First-principles data

compound & case & method & remark & result \\
\hline
[Ca(C2H7O7P2)(H2O)5]⁺(aq) = [Ca(C2H6O7P2)(H2O)5](aq) + H⁺(aq) & ligand, in any protonation state: 1-hydroxyethane-1,1-diphosphonate & PBE0-D3(BJ)/SMD//B3LYP-D4 with 12 explicit outer waters & the same calculation in ωB97M-V/SMD missed its lab check; the method's mean absolute error on like measurements is 2.2 log units & pKa at 25 °C 0.4 \\
amorphous In-Ga oxide (In:Ga = 1:2) & mean spectrum of 8 random O atoms, defect-free, quenched sample 1, 1 eV broadening, energy scale calibrated to ZnO's measured peak & LAK with a full core hole on r²SCAN geometries & such values missed their lab check; a learned potential made the glass & onset of the O K-edge absorption (where the cross-section reaches 0.25 Mb) 532.34 eV; centroid of the O K-edge absorption (over 528 to 548 eV) 538.55 eV; peak energy of the O K-edge absorption (the only peak) 534.0 eV \\
reaction MoCp(CO)2(NO)* → Mo(cyclo[CCHCHCHCH])(CO)2(NO)* + H* on Mo(111) & - & harmonic transition-state theory on rev-vdW-DF2 & this method missed its lab check on barriers; an adsorbate's ring lies on the surface, and has nearly left its metal; the barrier may be too low, as DFT didn't follow the whole path; it probably has a faster way to split & log10 of the forward rate constant in s⁻¹ (200 °C) 4.9; log10 of the forward rate constant in s⁻¹ (300 °C) 6.5; log10 of the forward rate constant in s⁻¹ (400 °C) 7.6 \\
Zn2SnO4 (P4122), with 6.25% of Zn replaced by Mo (1.5 × 10^21 cm^-3) & neutral dopant in a periodic supercell, site coordinated by 6 O, undoped r2SCAN lattice parameters, without SOC & r²SCAN & the same calculation in HSE06 missed its lab check & calculated change in the band gap (undoped host with as many electrons in jellium) -0.021 eV; rise of the absorption edge (undoped host with as many electrons in jellium) 1.362 eV; optical effective mass (undoped host with as many electrons in jellium) 0.469 m_e; unscreened plasma energy (undoped host with as many electrons in jellium) 2.13 eV \\
reaction Cu(hfac)(cod)* → Cu(CF3C(O)CC(CF3)O)(cod)* + H* on Al/Cu-terminated θ-CuAl2(101) & cod: 1,5-cyclooctadiene, hfac: hexafluoroacetylacetonate & harmonic transition-state theory on r²SCAN+rVV10//rev-vdW-DF2 & the same calculation in rev-vdW-DF2 missed its lab check on barriers; the surface itself rearranges; the barrier may be too low, as DFT didn't follow the whole path; a much lower path may exist; it probably has a faster way to split & log10 of the forward rate constant in s⁻¹ (200 °C) -7.9; log10 of the forward rate constant in s⁻¹ (300 °C) -4.0; log10 of the forward rate constant in s⁻¹ (400 °C) -1.3; log10 of the backward rate constant in s⁻¹ (300 °C, per site at unit coverages) 1.7; log10 of the reaction probability per collision from the gas (300 °C) 0.0 \\
gaseous Se(NH2)(OtBu) & name: amido(tert-butoxo)selenium & ωB97M-V without VV10//ωB97X-D3(BJ) & - & dipole moment 1.89 D \\
Si dangling bond (Si₂Ge back-bonds) near the interface of HfO2/SiO2 with Si0.75Ge0.25(001) strained to the Si lattice & 0.4 Å into the Si0.75Ge0.25 from interface 1, the upper (001) face of Si0.75Ge0.25 against SiO2, total charge -1, reaction: Si-H → H in one of that atom's back bonds & HSE & one path at one site in one model; the bonds that change differ from those named; this method missed its lab check & energy of the transition state relative to the neutral passivated site alone and an electron at the conduction edge of Si0.75Ge0.25 2.10 eV; energy of the final state relative to the neutral passivated site alone and an electron at the conduction edge of Si0.75Ge0.25 1.77 eV \\
Cl-terminated Si0.5Ge0.5(100)-(2×1) with one Cl per dimer atom & etch step (*Si)GeCl3 → *SiCl + GeCl2(g) (GeCl2 leaving; once the site has reacted with 2 HCl), reactant geometry at the Ge center: r(Ge-Cl) = 2.15, 2.15, 2.15 Å, r(Ge-Si) = 2.43 Å, the 2.15 and 2.43 Å bonds both dissociate, in-plane cell area 1.22 nm² & r²SCAN+rVV10 & this method missed its lab check on desorption; includes the strain of a crowded layer; may include the relief of strain in an etched pit; one random arrangement of the alloy & reaction energy (to the separated products) 0.27 eV; desorption energy of the gaseous product 0.39 eV \\
amorphous gallium zinc oxide with an atomic Ga:Zn ratio of 1:5 & O atom (neighbours Zn at 1.93 Å (which has 3 O), Zn at 1.97 Å (4 O), Zn at 2.01 Å (4 O), Zn at 2.02 Å (4 O); 2.79 Å from the defect) at an O vacancy (charge 0; the missing O was bonded to 5 Zn; nearest metals Zn at 1.9 Å, Zn at 2.0 Å, Zn at 2.1 Å, Zn at 2.4 Å and Zn at 2.6 Å), broadening = 1 eV, energy calibrated to expt. ZnO peak & r²SCAN with a full core hole & not checked against measurements; a learned potential made the glass & peak cross-section of the O K-edge absorption (1st of 3 peaks) 1.05 Mb; peak cross-section of the O K-edge absorption (2nd of 3 peaks) 0.97 Mb; peak cross-section of the O K-edge absorption (3rd of 3 peaks) 0.48 Mb \\
gallium(III) nitride & Cd on the Ga site paired with S on the N site, charge +1, spin 1/2, about C1 symmetry, nucleus: Ga with 4 N at 1.94 Å, 1.94 Å from the atom with the most spin & DD-PBE0 on HSE06 geometries & - & quadrupole coupling eQVzz/h of ⁶⁹Ga 9.11 MHz; net spin on the atom (in its Voronoi cell) -0.004 electrons \\
hafnon (hafnium orthosilicate) & N on the O site paired with N on the O site, charge +1, spin 1/2, about C1 symmetry, nucleus: Hf with 7 O at 2.09 to 2.28 Å and 1 N at 2.39 Å, 3.27 Å from the atom with the most spin & HSE & a lower, rearranged state exists & net spin on the atom (in its Voronoi cell) 0.028 electrons; net s spin on the atom (in its PAW sphere) 0.001 electrons; net p spin on the atom (in its PAW sphere) 0.003 electrons; net d spin on the atom (in its PAW sphere) 0.019 electrons \\
non-crystalline Ga2O3 & Ga atom (bonded to 4 O; 2.60 Å from the defect) at an O vacancy holding two H (charge 0; as two H on metals; the missing O was bonded to 3 Ga; nearest metals Ga at 1.9 Å, Ga at 2.2 Å, Ga at 2.6 Å, Ga at 2.7 Å and Ga at 2.9 Å) & HSE06 on r²SCAN geometries & such values missed their lab check; a learned potential made the glass; the sign means little, as η is near 1 & quadrupole coupling C_Q of ⁷¹Ga 32.1 MHz \\